Task: estimate the DFT-LDA result for B2 ZrRu (space group Pm-3m) (+2.4% biaxial strain in the (001) plane).
Answer: calculated bandgap energy 0.0 eV